DFT results

At the r²SCAN level, Y8Ru3Pt2 (#65) shows a bare plasma frequency ωpl of 2.85 eV, an rms electron group velocity at EF of 3.81 ×10⁵ m/s, a ρλ of 24.8 ×10⁻¹⁶ Ω m², a ħω_p,min of 2.52 eV, a largest principal value of ωp of 3.23 eV and a ρ0λ along the best axis of 21.1 ×10⁻¹⁶ Ω m².
At the r²SCAN level, stannite Cu2MnSnSe4 (I-42m) shows an effective mass of electrons in the (001) plane of 0.11 m_0 and an electron effective mass along the c axis of 0.095 m_0.
According to r²SCAN+rVV10, K3Ce3HgSe8 (C2/m) has a DOS(EF) (with SOC) of 0.74 per eV per atom.
According to r²SCAN+rVV10, BaAgNbSe4 (#11) has an electron m* at 5° relative to the a–b plane normal of 2.3 m_0, an electron effective mass along b of 2.7 m_0 and an electron effective mass in a direction tilted 5 degrees from the a axis of 3.5 m_0.